Simulation summary

| compound | symmetry | theory | real part ε_1 of the complex permittivity for 633 nm light | imaginary part of the dielectric constant at a wavelength of 633 nm |
|---|---|---|---|---|
| Nb3CrSr4O12 | Im-3m, cubic | r2SCAN+U | 2.4 | 0.30 |
| RuLaAsO | P4/nmm, tetragonal | r2SCAN | 13 | 22 |
| Ga2Zn2Sr | I4/mmm, tetragonal | r2SCAN | 3.9 | 12 |
| SrY4Pd5 | P4/mmm | r2SCAN | -6.8 | 9.8 |
| Ta2RhPt | I4/mmm | r2SCAN | 3.3 | 31 |
| Co4SmB | P6/mmm, hexagonal | r2SCAN | -4.6 | 23 |
| MnCuSe2 | P-4m2, tetragonal | r2SCAN | 2.6 | 0.73 |
| In2Pd3Ce | Pnma, orthorhombic | r2SCAN | -0.91 | 15 |
| Rh2NiS4 | Imma, orthorhombic | r2SCAN | 1.4 | 14 |
| RhScP | P-62m, hexagonal | r2SCAN | 7.2 | 16 |
| LaAuZnAl2 | I-4m2 | r2SCAN | 3.7 | 20 |
| TiAg3Te4 | P-43m, cubic | r2SCAN+rVV10 | 12 | 2.5 |
| Cu2Mg2Si | C2/c, monoclinic | r2SCAN | -4.8 | 24 |
| AlNb3B8 | P6/mmm, hexagonal | r2SCAN | -4.0 | 20 |
| SrMgAu2Zn2 | P-3m1 | r2SCAN | -8.5 | 13 |
| Y8GeBi3Te4 | R-3m | r2SCAN+rVV10 | 9.8 | 8.1 |
| RhV2Nb3 | Cmmm, orthorhombic | r2SCAN | -7.1 | 28 |
| RhMgYSi2 | C2/m, monoclinic | r2SCAN | 5.5 | 18 |
| Au2Pd2Ca5 | Cmce, orthorhombic | r2SCAN | -7.6 | 12 |
| Au3Pt | I4/mmm, tetragonal | r2SCAN | -6.5 | 17 |
| ZrHf5C4 | C2/m, monoclinic | r2SCAN | 1.4 | 15 |
| CuRhSi | P4/nmm, tetragonal | r2SCAN | 12 | 23 |
| Rh2Ni3Fe3 | Pmmm, orthorhombic | r2SCAN | -4.5 | 33 |
| Pd5CaSrAs2 | P4/mmm, tetragonal | r2SCAN | -1.0 | 12 |
| Sr2AgAu3As4 | P-4m2 | r2SCAN | 2.4 | 11 |
| Sn4MgSc | I4/mcm, tetragonal | r2SCAN | -5.9 | 21 |
| In3CdMg4 | P4/mmm, tetragonal | r2SCAN | -33 | 28 |
| Zr2TaPt | P4/mmm | r2SCAN | -9.3 | 24 |
| double perovskite IrLuBa2O6 | - | r2SCAN | 5.9 | 0.64 |
| Rh3Te2 | Ibam | r2SCAN | 2.6 | 23 |
| Sc3AuC | Imma | r2SCAN | 7.9 | 13 |
| PtNi2Si4 | R-3m, rhombohedral | r2SCAN | -1.1 | 14 |